Relaxed structures from a DFT study of anatase TiO2 with 1 Sc for Ti and 1 Sb for Ti in 16 formula units; lowest arrangement found, stress-free

They can include metastable forms, forms that only their symmetry keeps from distorting, and reference structures, such as a clean host or a free molecule. Many lattices were held, and may come from another functional. Learned potentials proposed many of the starting structures, and made any amorphous part.

A crystal, started in the anatase structure (ScTi14SbO32), loosely relaxed in PBEsol with the lattice free:
{"group": "P-4m2", "cell": {"a": 7.588, "c": 9.648}, "sites": [["O", "2e", 0, 0, 0.2935], ["O", "2f", 0.5, 0.5, 0.2789], ["O", "2g", 0, 0.5, 0.2845], ["O", "2g", 0, 0.5, 0.7058], ["O", "4j", 0, 0.2485, 0.9575], ["O", "4j", 0, 0.2541, 0.5451], ["O", "4k", 0.2421, 0.5, 0.4466], ["O", "4k", 0.2473, 0.5, 0.0383], ["O", "8l", 0.2492, 0.2507, 0.7954], ["Sb", "1d", 0, 0, 0.5], ["Sc", "1c", 0.5, 0.5, 0.5], ["Ti", "2g", 0, 0.5, 0.4887], ["Ti", "4h", 0.2521, 0.2521, 0], ["Ti", "4j", 0, 0.2581, 0.7575], ["Ti", "4k", 0.2531, 0.5, 0.2475]]}

A crystal, started in the anatase structure (ScTi14SbO32), loosely relaxed in PBEsol with the lattice free:
{"group": "Pm", "cell": {"a": 7.581, "b": 7.595, "c": 9.64, "beta": 90.01}, "sites": [["O", "1a", 0.002, 0, 0.0436], ["O", "1a", 0.0022, 0, 0.4566], ["O", "1a", 0.2476, 0, 0.2946], ["O", "1a", 0.2513, 0, 0.7078], ["O", "1a", 0.5021, 0, 0.0354], ["O", "1a", 0.5022, 0, 0.4538], ["O", "1a", 0.7528, 0, 0.7077], ["O", "1a", 0.7568, 0, 0.2946], ["O", "1b", 0.0021, 0.5, 0.044], ["O", "1b", 0.0023, 0.5, 0.4671], ["O", "1b", 0.2426, 0.5, 0.3035], ["O", "1b", 0.2506, 0.5, 0.7123], ["O", "1b", 0.5021, 0.5, 0.031], ["O", "1b", 0.5022, 0.5, 0.4721], ["O", "1b", 0.7536, 0.5, 0.7123], ["O", "1b", 0.7619, 0.5, 0.3034], ["O", "2c", 0.002, 0.2478, 0.7922], ["O", "2c", 0.0022, 0.2506, 0.2054], ["O", "2c", 0.2501, 0.2511, 0.9551], ["O", "2c", 0.2502, 0.2489, 0.5457], ["O", "2c", 0.5021, 0.2469, 0.7897], ["O", "2c", 0.5022, 0.2469, 0.1978], ["O", "2c", 0.754, 0.2512, 0.9551], ["O", "2c", 0.7543, 0.2489, 0.5457], ["Sb", "1a", 0.5022, 0, 0.2449], ["Sc", "1b", 0.5023, 0.5, 0.2554], ["Ti", "1a", 0.0022, 0, 0.2436], ["Ti", "1a", 0.246, 0, 0.5073], ["Ti", "1a", 0.7587, 0, 0.5072], ["Ti", "1b", 0.0023, 0.5, 0.2557], ["Ti", "1b", 0.2531, 0.5, 0.5029], ["Ti", "1b", 0.7532, 0.5, 0.5028], ["Ti", "2c", 0.0021, 0.2535, 0.0008], ["Ti", "2c", 0.2492, 0.252, 0.7499], ["Ti", "2c", 0.5021, 0.2574, 0.9901], ["Ti", "2c", 0.7546, 0.252, 0.7499]]}

A crystal, started in the anatase structure (ScTi14SbO32), loosely relaxed in PBEsol with the lattice free:
{"group": "Pm", "cell": {"a": 7.585, "b": 7.59, "c": 9.646, "beta": 90.1}, "sites": [["O", "1a", 0.0001, 0, 0.2158], ["O", "1a", 0.2521, 0, 0.9567], ["O", "1a", 0.2528, 0, 0.5432], ["O", "1a", 0.5013, 0, 0.207], ["O", "1a", 0.5055, 0, 0.7951], ["O", "1a", 0.7501, 0, 0.543], ["O", "1a", 0.7512, 0, 0.9566], ["O", "1a", 0.9969, 0, 0.7961], ["O", "1b", 0.0008, 0.5, 0.7811], ["O", "1b", 0.0014, 0.5, 0.2213], ["O", "1b", 0.2532, 0.5, 0.5393], ["O", "1b", 0.2601, 0.5, 0.949], ["O", "1b", 0.5003, 0.5, 0.2065], ["O", "1b", 0.5021, 0.5, 0.7861], ["O", "1b", 0.743, 0.5, 0.9489], ["O", "1b", 0.7494, 0.5, 0.5387], ["O", "2c", 0.0007, 0.2419, 0.0526], ["O", "2c", 0.001, 0.249, 0.4595], ["O", "2c", 0.2525, 0.2484, 0.2933], ["O", "2c", 0.2529, 0.2529, 0.7038], ["O", "2c", 0.5021, 0.2504, 0.4556], ["O", "2c", 0.5034, 0.2504, 0.0442], ["O", "2c", 0.7498, 0.2492, 0.2932], ["O", "2c", 0.7506, 0.2494, 0.704], ["Sb", "1a", 0.2507, 0, 0.75], ["Sc", "1b", 0.0007, 0.5, 0.0008], ["Ti", "1a", 0.5098, 0, 0.0077], ["Ti", "1a", 0.7515, 0, 0.7437], ["Ti", "1a", 0.9949, 0, 0.0119], ["Ti", "1b", 0.2459, 0.5, 0.7533], ["Ti", "1b", 0.5042, 0.5, 0.9951], ["Ti", "1b", 0.7486, 0.5, 0.748], ["Ti", "2c", 0.2525, 0.257, 0.4923], ["Ti", "2c", 0.5035, 0.2533, 0.2496], ["Ti", "2c", 0.7524, 0.2524, 0.4998], ["Ti", "2c", 0.9988, 0.2527, 0.252]]}

A crystal, started in the anatase structure (32 O, 1 Sb, 1 Sc and 14 Ti atoms), loosely relaxed in PBEsol with the lattice free:
48
Lattice="7.585 -0.0007 -0.0057 -0.0007 7.5849 0.0038 -0.007 0.0048 9.6522" pbc="T T T"
Ti 3.817 3.844 0.033
O 0.04 1.93 0.398
O 0.038 5.719 0.395
O 3.841 1.994 0.469
O 3.845 5.655 0.479
O 0.05 0.025 1.956
O 0.047 3.829 1.968
O 3.811 0.031 2.099
O 3.809 3.827 2.056
Ti 0.088 1.918 2.322
Ti 3.769 1.924 2.351
Ti 0.056 5.725 2.398
Ti 3.813 5.733 2.418
O 1.916 1.932 2.831
O 5.737 1.931 2.821
O 1.922 5.713 2.824
O 5.734 5.714 2.824
O 0.069 1.936 4.381
O 3.8 1.944 4.412
O 0.042 5.71 4.382
O 3.824 5.705 4.417
Sb 5.731 1.93 4.809
Ti 1.933 5.715 4.814
Ti 5.726 5.718 4.753
Ti 1.934 1.922 4.87
O 1.919 0.025 5.207
O 1.924 3.828 5.246
O 5.736 3.853 5.241
O 5.741 7.584 5.21
O 1.924 1.934 6.799
O 5.725 1.938 6.797
O 1.922 5.707 6.803
O 5.727 5.701 6.792
Ti 1.928 0.013 7.206
Ti 1.933 3.841 7.229
Ti 5.711 3.873 7.301
Ti 5.703 7.554 7.271
O 3.825 0.009 7.52
O 0.036 0.01 7.568
O 0.039 3.832 7.66
O 3.819 3.835 7.667
O 1.864 0.049 9.145
O 5.787 0.044 9.149
O 1.928 3.828 9.233
O 5.725 3.829 9.225
Ti 0.053 0.02 9.59
Sc 3.819 0.03 9.636
Ti 0.054 3.849 9.64

A crystal, started in the anatase structure (ScTi14SbO32), relaxed in PBEsol with the lattice free:
{"group": "Pm", "cell": {"a": 7.586, "b": 7.578, "c": 9.658, "beta": 90.04}, "sites": [["O", "1a", 0.2386, 0, 0.9515], ["O", "1a", 0.2476, 0, 0.5411], ["O", "1a", 0.4992, 0, 0.2224], ["O", "1a", 0.5014, 0, 0.784], ["O", "1a", 0.7508, 0, 0.5413], ["O", "1a", 0.7586, 0, 0.9481], ["O", "1a", 0.9946, 0, 0.7872], ["O", "1a", 0.9979, 0, 0.2074], ["O", "1b", 0.2474, 0.5, 0.5441], ["O", "1b", 0.2481, 0.5, 0.9579], ["O", "1b", 0.4977, 0.5, 0.2174], ["O", "1b", 0.499, 0.5, 0.7974], ["O", "1b", 0.7485, 0.5, 0.9586], ["O", "1b", 0.7508, 0.5, 0.5444], ["O", "1b", 0.9975, 0.5, 0.7968], ["O", "1b", 0.9993, 0.5, 0.2089], ["O", "2c", 0.2473, 0.2503, 0.2947], ["O", "2c", 0.2476, 0.2554, 0.705], ["O", "2c", 0.4994, 0.2537, 0.4607], ["O", "2c", 0.4999, 0.2591, 0.0535], ["O", "2c", 0.7484, 0.2519, 0.7058], ["O", "2c", 0.75, 0.251, 0.2951], ["O", "2c", 0.9965, 0.2512, 0.0461], ["O", "2c", 0.9982, 0.2521, 0.4572], ["Sb", "1a", 0.2476, 0, 0.7467], ["Sc", "1a", 0.5029, 0, 0.0066], ["Ti", "1a", 0.747, 0, 0.7444], ["Ti", "1a", 0.9922, 0, 0.0042], ["Ti", "1b", 0.25, 0.5, 0.7583], ["Ti", "1b", 0.5001, 0.5, 0.0068], ["Ti", "1b", 0.7478, 0.5, 0.7517], ["Ti", "1b", 0.9951, 0.5, 0.0017], ["Ti", "2c", 0.249, 0.2583, 0.4927], ["Ti", "2c", 0.501, 0.2498, 0.2531], ["Ti", "2c", 0.7488, 0.252, 0.5013], ["Ti", "2c", 0.9957, 0.2511, 0.2513]]}

A crystal, started in the anatase structure (ScTi14SbO32), relaxed in r2SCAN+rVV10 with the lattice free:
{"group": "Pm", "cell": {"a": 7.592, "b": 7.586, "c": 9.627, "beta": 90.03}, "sites": [["O", "1a", 0.2385, 0, 0.9512], ["O", "1a", 0.2475, 0, 0.5411], ["O", "1a", 0.4991, 0, 0.223], ["O", "1a", 0.5006, 0, 0.7823], ["O", "1a", 0.7505, 0, 0.5407], ["O", "1a", 0.7588, 0, 0.9485], ["O", "1a", 0.9957, 0, 0.7852], ["O", "1a", 0.9979, 0, 0.2076], ["O", "1b", 0.2472, 0.5, 0.5441], ["O", "1b", 0.248, 0.5, 0.9585], ["O", "1b", 0.498, 0.5, 0.2178], ["O", "1b", 0.4989, 0.5, 0.7966], ["O", "1b", 0.7487, 0.5, 0.9591], ["O", "1b", 0.7506, 0.5, 0.544], ["O", "1b", 0.9977, 0.5, 0.796], ["O", "1b", 0.999, 0.5, 0.2093], ["O", "2c", 0.2473, 0.2506, 0.2946], ["O", "2c", 0.2477, 0.2543, 0.7066], ["O", "2c", 0.4991, 0.2536, 0.4614], ["O", "2c", 0.4996, 0.2591, 0.0529], ["O", "2c", 0.7486, 0.2517, 0.7065], ["O", "2c", 0.75, 0.251, 0.2947], ["O", "2c", 0.9969, 0.2511, 0.0454], ["O", "2c", 0.9983, 0.2519, 0.4579], ["Sb", "1a", 0.2478, 0, 0.7467], ["Sc", "1a", 0.5024, 0, 0.0059], ["Ti", "1a", 0.7475, 0, 0.7447], ["Ti", "1a", 0.9926, 0, 0.0038], ["Ti", "1b", 0.2499, 0.5, 0.7578], ["Ti", "1b", 0.5, 0.5, 0.0068], ["Ti", "1b", 0.7476, 0.5, 0.7518], ["Ti", "1b", 0.9956, 0.5, 0.0015], ["Ti", "2c", 0.249, 0.258, 0.4933], ["Ti", "2c", 0.501, 0.2497, 0.253], ["Ti", "2c", 0.7487, 0.2519, 0.5014], ["Ti", "2c", 0.9958, 0.2511, 0.2512]]}

A crystal, started in the anatase structure (ScTi14SbO32), relaxed in LDA with the lattice free:
{"group": "Pm", "cell": {"a": 7.528, "b": 7.521, "c": 9.568, "beta": 90.05}, "sites": [["O", "1a", 0.2387, 0, 0.9524], ["O", "1a", 0.2475, 0, 0.5404], ["O", "1a", 0.4991, 0, 0.2228], ["O", "1a", 0.5013, 0, 0.7838], ["O", "1a", 0.751, 0, 0.5408], ["O", "1a", 0.7582, 0, 0.9484], ["O", "1a", 0.9946, 0, 0.7874], ["O", "1a", 0.9979, 0, 0.2081], ["O", "1b", 0.2475, 0.5, 0.5442], ["O", "1b", 0.248, 0.5, 0.9584], ["O", "1b", 0.4973, 0.5, 0.2175], ["O", "1b", 0.4988, 0.5, 0.7969], ["O", "1b", 0.7486, 0.5, 0.9588], ["O", "1b", 0.7508, 0.5, 0.5442], ["O", "1b", 0.9976, 0.5, 0.7962], ["O", "1b", 0.9996, 0.5, 0.2092], ["O", "2c", 0.2474, 0.2502, 0.2941], ["O", "2c", 0.2475, 0.2552, 0.7052], ["O", "2c", 0.4993, 0.2537, 0.4611], ["O", "2c", 0.5002, 0.259, 0.053], ["O", "2c", 0.7485, 0.2517, 0.7063], ["O", "2c", 0.75, 0.2512, 0.2948], ["O", "2c", 0.9964, 0.2511, 0.0457], ["O", "2c", 0.9983, 0.2522, 0.4576], ["Sb", "1a", 0.2475, 0, 0.747], ["Sc", "1a", 0.5029, 0, 0.0067], ["Ti", "1a", 0.747, 0, 0.7448], ["Ti", "1a", 0.9923, 0, 0.0045], ["Ti", "1b", 0.2495, 0.5, 0.7576], ["Ti", "1b", 0.4999, 0.5, 0.0063], ["Ti", "1b", 0.7476, 0.5, 0.7518], ["Ti", "1b", 0.9956, 0.5, 0.0017], ["Ti", "2c", 0.2491, 0.258, 0.4927], ["Ti", "2c", 0.501, 0.25, 0.253], ["Ti", "2c", 0.7489, 0.2519, 0.5013], ["Ti", "2c", 0.9959, 0.2511, 0.2513]]}
